ordered MgS0.25Se0.75 (Amm2), biaxial ε∥ = +2.4%, (001) plane by r²SCAN → mh* (harmonic average over directions) 0.655 m₀, strain-induced change in total energy 4.083 meV/atom, avg. in-plane stress (+ = tension) 1.056 GPa